Computed values

When cubic perovskite CsSrF3 is calculated with LDA, the lowest optical-branch frequency at the BZ center (negative for an imaginary mode) is -30.85 cm-1. When hexagonal Tl2Se [P6_3/mmc, hexagonal] (under 0.5 GPa) is calculated with PET-OMAD-S (machine-learned potential), the lowest optical-branch frequency at the BZ center (negative for an imaginary mode) is 28.49 cm-1. When monoclinic Sc2InBN4 [P2/m, monoclinic] is calculated with PET-MAD-S 1.6 (machine-learned potential), the lowest optical-branch frequency at the BZ center (negative for an imaginary mode) is -118.3 cm-1. We ran MACE-MPA-0 (machine-learned potential) on orthorhombic ordered Mg0.75Zn0.25O [Cmmm, orthorhombic] ((001)-plane biaxial strain: -3%, cell clamped out of plane) and found that its lowest optical-branch frequency at the BZ center (negative for an imaginary mode) is 158.7 cm-1. When zinc blende BN (uniaxially strained by -1.2% along [110]) is calculated with non-SCC DFTB (tight binding), the lowest optical-branch frequency at the BZ center (negative for an imaginary mode) is 864.0 cm-1. When a two-dimensional (2D) nanosheet of BiTeI is calculated with GGA-PBEsol, the lowest optical-branch frequency at the BZ center (negative for an imaginary mode) is 66.67 cm-1. When rhombohedral GaAlO3 [R3c, rhombohedral] (uniaxially strained by -3% along [0001]) is calculated with SevenNet-l3i5 (machine-learned potential), the lowest optical-branch frequency at the BZ center (negative for an imaginary mode) is 177.7 cm-1. When tetragonal Ba2ZrTiO6 [P4mm, tetragonal] (starting from the monoclinic Cm structure) is calculated with GGA-PBEsol, the lowest optical-branch frequency at the BZ center (negative for an imaginary mode) is 90.00 cm-1, the mean clamped-ion dielectric constant is 5.364, the mean long-wavelength refractive index is 2.316 and the extraordinary minus ordinary refractive index is -0.089. We ran PET-OMat-S (machine-learned potential) on chalcopyrite CuGaSe2 [I-42d, tetragonal] (under 4 GPa) and found that its lowest optical-branch frequency at the BZ center (negative for an imaginary mode) is 50.79 cm-1. When BaSrTi2O6 [Cm] (+2% biaxial strain in the (001) plane, other dimensions held) is calculated with MACE-MPA-0+D3(BJ) (machine-learned potential), the lowest optical-branch frequency at the BZ center (negative for an imaginary mode) is 85.90 cm-1. We ran GGA-PBEsol on 3R-CuInO2 (biaxially strained by -0.8% in the (11-20) plane) and found that its lowest optical-branch frequency at the BZ center (negative for an imaginary mode) is 121.8 cm-1. We ran SevenNet-0 (machine-learned potential) on rhombohedral Sc2Ga2AlN5 [R3m, rhombohedral] and found that its lowest optical-branch frequency at the BZ center (negative for an imaginary mode) is 81.02 cm-1. When tetragonal Pb2GaSbO6 [P4/mmm, tetragonal] is calculated with GGA-PBE, the lowest optical-branch frequency at the BZ center (negative for an imaginary mode) is -66.08 cm-1. We ran MACE-MPA-0 (machine-learned potential) on tetragonal Li2CdSiSe4 [I-4, tetragonal] and found that its lowest optical-branch frequency at the BZ center (negative for an imaginary mode) is 58.58 cm-1. When cubic K2BiNbO6 [Fm-3m, cubic] (lattice parameters set to K2TaNbO6 values) is calculated with GGA-PBEsol, the lowest optical-branch frequency at the BZ center (negative for an imaginary mode) is -30.06 cm-1 and the extraordinary minus ordinary refractive index is 0.000. When orthorhombic ScCuOTe [Pmm2, orthorhombic] (biaxially strained by +2% in the (001) plane) is calculated with SevenNet-l3i5 (machine-learned potential), the lowest optical-branch frequency at the BZ center (negative for an imaginary mode) is 48.05 cm-1. We ran GFN1-xTB (tight binding) on orthorhombic ordered Si0.5Ge0.5 [Pmma, orthorhombic] and found that its lowest optical-branch frequency at the BZ center (negative for an imaginary mode) is 82.16 cm-1. When trigonal ordered MoS0.5Se1.5 [P3m1, trigonal] ((0001)-plane biaxial strain: +1.5%, cell clamped out of plane) is calculated with PBE+D3(BJ), the lowest optical-branch frequency at the BZ center (negative for an imaginary mode) is 28.76 cm-1. We ran GGA-PBEsol on trigonal GaAl2PAs2 [P3m1, trigonal] and found that its lowest optical-branch frequency at the BZ center (negative for an imaginary mode) is 61.13 cm-1 and its mean clamped-ion dielectric constant is 10.22. We ran PET-OMat-S (machine-learned potential) on rhombohedral Cs2Ni3ZrF12 [R-3m, rhombohedral] and found that its lowest optical-branch frequency at the BZ center (negative for an imaginary mode) is 33.65 cm-1. We ran rigid-ion Morse (force field) on anatase TiO2 (uniaxially strained by -1% along [001]) and found that its lowest optical-branch frequency at the BZ center (negative for an imaginary mode) is 259.4 cm-1. We ran GGA-PBEsol on tetragonal ordered Mg0.5Zn0.5O [P-4m2, tetragonal] and found that its lowest optical-branch frequency at the BZ center (negative for an imaginary mode) is 110.9 cm-1. When orthorhombic CoAgSn2 [Pmn2_1, orthorhombic] is calculated with MACE-MPA-0 (machine-learned potential), the lowest optical-branch frequency at the BZ center (negative for an imaginary mode) is 44.12 cm-1. When Sc3InN4 [Pm-3m] is calculated with GGA-PBE, the lowest optical-branch frequency at the BZ center (negative for an imaginary mode) is 156.2 cm-1 and the extraordinary minus ordinary refractive index is 0.000. When ScBN2 [P-6m2] is calculated with LDA (remark: doubtful: it relaxed to a cell whose proportions differ from the given one's by over 8%), the lowest optical-branch frequency at the BZ center (negative for an imaginary mode) is -470.0 cm-1. When orthorhombic TaNbRu5Rh [Pmm2, orthorhombic] is calculated with PET-OMat-S (machine-learned potential), the lowest optical-branch frequency at the BZ center (negative for an imaginary mode) is 104.2 cm-1. When orthorhombic ordered NbAs0.5P0.5 [Imm2, orthorhombic] (biaxially strained by -1% in the (001) plane) is calculated with PET-OMAD-S (machine-learned potential), the lowest optical-branch frequency at the BZ center (negative for an imaginary mode) is 151.3 cm-1. When tetragonal ordered CdS0.5Se0.5 [P-4m2, tetragonal] (biaxially strained by +4.5% in the (001) plane) is calculated with PET-OMat-S (machine-learned potential), the lowest optical-branch frequency at the BZ center (negative for an imaginary mode) is 51.59 cm-1. When Co3Pt2Cu3 [P4mm] is calculated with PET-OMat-S (machine-learned potential), the lowest optical-branch frequency at the BZ center (negative for an imaginary mode) is 89.89 cm-1. When MgSc2S4 thiospinel is calculated with GGA-PBEsol, the lowest optical-branch frequency at the BZ center (negative for an imaginary mode) is 86.90 cm-1, the mean clamped-ion dielectric constant is 6.611, the mean long-wavelength refractive index is 2.571 and the extraordinary minus ordinary refractive index is 0.000. When rhombohedral Al4C2Ge [R3m, rhombohedral] is calculated with PET-MAD-S 1.6 (machine-learned potential), the lowest optical-branch frequency at the BZ center (negative for an imaginary mode) is 67.28 cm-1. When cubic IrAu3N [Pm-3m, cubic] is calculated with SevenNet-0 (machine-learned potential), the lowest optical-branch frequency at the BZ center (negative for an imaginary mode) is -63.76 cm-1.